Compound  Symmetry  experimental value  Functional  Result
monoclinic AsCoLiO4  P21/c, #14  -  HSE06  magnetization M 0.00 Bohr magnetons per atom
orthorhombic rubidium thallium manganese fluoride (Rb2Tl5Mn2F11)  Amm2, #38  -  r²SCAN  magnetization M 0.00 Bohr magnetons per atom
tetragonal barium calcium tungsten oxide (Ba2CaWO6)  I4/m, #87  -  HSE06  magnetization M 0.00 Bohr magnetons per atom
monoclinic nickel molybdenum oxide (NiMo2O7)  P21, #4  -  PBE  magnetization M 0.00 Bohr magnetons per atom
BaMgSi  Pnma  -  HISS  calculated electronic band gap at the HISS level 0.41 eV; calculated excess of the smallest direct bandgap over the fundamental bandgap at the HISS level 0.00 eV
cubic thallium niobium selenide (Tl3NbSe4)  I-43m, #217  -  r²SCAN  magnetization M 0.00 Bohr magnetons per atom
Li2CaPb  Fm-3m  -  PBE  atomic volume 21.9 Å^3/atom
rhombohedral yttrium cobalt selenide (Y3Co2Se2)  R-3m, #166  -  LDA  atomic volume 19.8 Å^3/atom
LiCaN  Pnma  -  HSE06  calculated smallest direct gap 2.40 eV
tetragonal platinum zinc silicide (Pt5ZnSi)  P4/mmm, #123  -  r²SCAN  formation energy per atom -0.52 eV atom⁻¹
tetragonal cesium zinc antimonide (CsZnSb2)  P4/nmm, #129  -  r²SCAN+rVV10  atomic volume 33.8 Å^3/atom
B3 CaTe  -  CaTe (B1, Fm-3m): formation enthalpy -263.6 kJ/mol (298.15 K)  PBE  formation energy per atom -1.41 eV atom⁻¹
cubic hafnium iridium beryllium silicide (Hf6Ir7Be8Si8)  Fm-3m, #225  -  the learned potential PET-MAD, at its own relaxed structure and not DFT's  volume after relaxation with a machine learning potential 13.62 Å^3/atom; formation energy from a machine learning potential at its own optimized geometries -0.723 eV atom⁻¹; MLIP energy above competing phases (MLIP-relaxed structures) 117 meV atom⁻¹
cubic potassium titanium fluoride (K2TiF6)  Fm-3m, #225  -  r²SCAN  magnetization M 0.00 Bohr magnetons per atom
Rb3K7Cd3O8  Cm  -  PBEsol  calculated E_gap 1.15 eV
rhombohedral potassium lithium aluminum hydride (K2LiAlH6)  R-3m, #166  -  r²SCAN  shear elastic modulus 24.4 GPa; Young's modulus 57 GPa
orthorhombic GeMg2S4  Pnma, #62  -  r²SCAN  ρ 2.87 g/cc; decomposition energy (negative if stable) -38 meV atom⁻¹; cohesive energy 3.90 eV atom⁻¹
monoclinic sodium iron iridium oxide (NaFeIr2O8)  P2, #3  -  r²SCAN+U  ρ 7.40 g/cc; decomposition energy (negative if stable) 56 meV atom⁻¹; N(E_F) 0.09 per eV per atom
monoclinic tungsten chloride (W2Cl7)  C2, #5  -  a test of r²SCAN+U+rVV10's magnetic order (no splitting calculated)  mean AM spin splitting at the HSE06 level 0.000 eV
beta-Cl4Th  -  density 4.62 g/cm³ (298 K), cohesive energy 4.75 eV per atom (heats of formation)  r²SCAN+rVV10  ρ 4.60 g/cc; decomposition energy (negative if stable) 14 meV atom⁻¹; cohesive energy 4.89 eV atom⁻¹
NaTe3  P-3c1  -  r²SCAN  ρ 5.09 g/cc; decomposition energy (negative if stable) -42 meV atom⁻¹; cohesive energy 2.45 eV atom⁻¹
rutile F2Ni  P42/mnm, #136  -  DFT (HSE06)  HSE06 band gap before the G0W0 quasiparticle correction 5.98 eV
tetragonal barium copper arsenide (BaCu2As4)  I4/mmm, #139  -  r²SCAN+rVV10  formation energy per atom -0.40 eV atom⁻¹
monoclinic cesium scandium titanium oxide (CsScTiO4)  P21/m, #11  -  r²SCAN+rVV10  calculated E_gap 3.51 eV